{"compound": "rhombohedral PtCoO₂", "space_group": "R-3m", "system": "-0.75% equibiaxial strain in (11-20)", "method": "PBEsol", "remark": "doubtful", "DOS near EF (about ±0.2 eV) [states/eV per atom]": 0.146}
{"compound": "cubic LiCd", "space_group": "Fd-3m", "system": "lattice fixed to that of LiAl", "method": "PBE", "DOS near EF (about ±0.2 eV) [states/eV per atom]": 0.292, "average Fermi velocity [10⁵ m/s]": 11.11}
{"compound": "cubic ZrZn₃", "space_group": "Pm-3m", "method": "PBEsol", "DOS near EF (about ±0.2 eV) [states/eV per atom]": 0.652, "average Fermi velocity [10⁵ m/s]": 4.225, "GH [GPa]": 51.99, "E_VRH [GPa]": 134.7, "C11 [GPa]": 146.9, "C12 [GPa]": 90.88}
{"compound": "cubic ordered Hf₀.₂₅Ti₀.₇₅N", "space_group": "Pm-3m", "method": "PBE", "DOS near EF (about ±0.2 eV) [states/eV per atom]": 0.432}
{"compound": "tetragonal Ti₃Cu₂Al₂", "space_group": "I4mm", "system": "under biaxial strain of -4.5% in the (001) plane, other dimensions fixed", "method": "r2SCAN", "DOS near EF (about ±0.2 eV) [states/eV per atom]": 0.624, "strain energy [meV/atom]": 58.73, "average in-plane normal stress (+ tensile, − compressive) [GPa]": -15.13}
{"compound": "Pt2AuAg", "space_group": "P2/m", "system": "+1.5% biaxial strain in the (001) plane, other dimensions held", "method": "PBE", "DOS near EF (about ±0.2 eV) [states/eV per atom]": 0.557, "strain energy [meV/atom]": 9.488, "average in-plane normal stress (+ tensile, − compressive) [GPa]": 5.832}
{"compound": "monoclinic ZrPtAs₂Cl₂", "space_group": "P2/m", "system": "under 6 GPa pressure", "method": "LDA", "DOS near EF (about ±0.2 eV) [states/eV per atom]": 0.350}
{"compound": "rhombohedral PbHgTe₂", "space_group": "R-3m", "method": "PBE", "DOS near EF (about ±0.2 eV) [states/eV per atom]": 0.338, "average Fermi velocity [10⁵ m/s]": 6.133}
{"compound": "tetragonal RhNiCu", "space_group": "I4mm", "method": "LDA", "DOS near EF (about ±0.2 eV) [states/eV per atom]": 1.634, "average Fermi velocity [10⁵ m/s]": 2.237, "spin polarisation near the Fermi level [%]": -16.60, "max. atomic spin moment ms [μB]": 0.397}
{"compound": "In2O", "space_group": "Pn-3m", "method": "LDA", "DOS near EF (about ±0.2 eV) [states/eV per atom]": 0.518, "C44 [GPa]": -12.56}
{"compound": "PdNi3Si4", "space_group": "Pm", "method": "PBE", "DOS near EF (about ±0.2 eV) [states/eV per atom]": 0.263}
{"compound": "fcc Cu", "method": "r2SCAN", "DOS near EF (about ±0.2 eV) [states/eV per atom]": 0.284, "average Fermi velocity [10⁵ m/s]": 11.51, "GH [GPa]": 56.62, "E_VRH [GPa]": 151.9, "C11 [GPa]": 198.0, "C12 [GPa]": 141.0, "experiment": "shear modulus 48.3 GPa (fcc), Young's modulus 125 GPa (fcc), C11 168.4 GPa (cubic, single crystal, 298 K), C12 122.1 GPa (fcc)"}
{"compound": "hexagonal Ta₂TiN₃", "space_group": "P-6m2", "system": "under 4 GPa pressure", "method": "rSCAN", "DOS near EF (about ±0.2 eV) [states/eV per atom]": 0.391}
{"compound": "monoclinic FeCo₂Pt", "space_group": "P2/m", "method": "revTPSS", "DOS near EF (about ±0.2 eV) [states/eV per atom]": 0.837, "average Fermi velocity [10⁵ m/s]": 3.148, "spin polarisation near the Fermi level [%]": -61.65, "max. atomic spin moment ms [μB]": 2.742}
{"compound": "NaFe2O3", "space_group": "P-3m1", "system": "-0.75% uniaxial strain along [1-100]", "method": "PBE", "remark": "not the ground state; doubtful", "DOS near EF (about ±0.2 eV) [states/eV per atom]": 0.352, "spin polarisation near the Fermi level [%]": -97.10}
{"compound": "cubic FeCo₂Si", "space_group": "Fm-3m", "method": "PW91", "remark": "doubtful", "DOS near EF (about ±0.2 eV) [states/eV per atom]": 0.982, "spin polarisation near the Fermi level [%]": -60.95}
{"compound": "Ta2PdS6", "space_group": "C2/m", "system": "+1.5% uniaxial strain along [010]", "method": "PBE", "DOS near EF (about ±0.2 eV) [states/eV per atom]": 0.108}
{"compound": "tetragonal Sr₂TiRuO₆", "space_group": "P4/mmm", "method": "vdW-DF-cx", "DOS near EF (about ±0.2 eV) [states/eV per atom]": 0.367}
{"compound": "B1 HfN", "system": "-1.6% equibiaxial strain in (001)", "method": "PBE", "DOS near EF (about ±0.2 eV) [states/eV per atom]": 0.301, "average Fermi velocity [10⁵ m/s]": 10.82, "strain energy [meV/atom]": 13.13, "average in-plane normal stress (+ tensile, − compressive) [GPa]": -11.67}
{"compound": "tetragonal CeBiSe₂Cl₂", "space_group": "P4mm", "method": "PBE+D3(BJ)", "DOS near EF (about ±0.2 eV) [states/eV per atom]": 1.207, "spin polarisation near the Fermi level [%]": 87.65, "max. atomic spin moment ms [μB]": 0.846}
{"compound": "cubic Fe", "space_group": "Im-3m", "method": "r2SCAN", "DOS near EF (about ±0.2 eV) [states/eV per atom]": 0.877, "average Fermi velocity [10⁵ m/s]": 3.873, "spin polarisation near the Fermi level [%]": -7.58, "max. atomic spin moment ms [μB]": 2.443, "experiment": "ordered moment 2.2 μB (for Fe, polarized neutron diffraction)"}
{"compound": "tetragonal PdHgPb₄", "space_group": "I422", "system": "uniaxial ε_[001] = +2%, ε⊥ = 0", "method": "optB88-vdW", "DOS near EF (about ±0.2 eV) [states/eV per atom]": 0.419, "strain energy [meV/atom]": 2.735, "uniaxial stress (+ tensile, − compressive) [GPa]": 1.562}
{"compound": "cubic LiPtGa₂", "space_group": "Fm-3m", "method": "PBEsol", "DOS near EF (about ±0.2 eV) [states/eV per atom]": 0.224, "average Fermi velocity [10⁵ m/s]": 10.75, "direction-averaged Drude plasma frequency [eV]": 7.154, "direction-averaged ρλ [10⁻¹⁶ Ω m²]": 11.00}
{"compound": "SrInP", "space_group": "P-6m2", "method": "PBE", "DOS near EF (about ±0.2 eV) [states/eV per atom]": 0.414, "average Fermi velocity [10⁵ m/s]": 5.385}